Simulation summary

We ran PBE+D3 on perovskite YTiO$_3$ (Pnma, No. 62) and found that its spin moment of Ti is 0.62 μB. Measurements on YTiO3 (Pnma) find an ordered moment of 0.77 μB (powder, for Ti, low temperature, neutron diffraction).
When A15 Ti$_3$Ir is calculated with PBE+D3, the spin moment of Ti is 0.00 μB.